[r²SCAN] Rh (Fm-3m), substrate-free layer, 0.76 nm thick, parallel to the (100) plane, [011] transport, 4 ML slab, 300 K (remark: not checked against measurements; magnetic here, unlike the bulk, perhaps spuriously; functionals differ widely on its moments): ballistic conductance per unit width G/W = 17.0 G₀/nm, conductance per unit cross-section in the ballistic limit = 1.73 ×10¹⁵ S/m², ballistic conductance per area normalized to the bulk value = 0.749, σ/σ_bulk in the constant relaxation time approximation with τ = τ_bulk = 0.564, ratio of majority-spin to total ballistic conductance = 39 %
[RPBE on rescaled r2SCAN geometries] NiSi (Pnma), free-standing 0.5 nm thick (010) film, 3 atomic layers, 300 K, current along [100] (remark: not checked against measurements): ballistic conductance per unit width G/W = 3.66 G₀/nm, conductance per unit cross-section in the ballistic limit = 0.557 ×10¹⁵ S/m², ballistic conductance per area normalized to the bulk value = 0.874, σ/σ_bulk in the constant relaxation time approximation with τ = τ_bulk = 0.495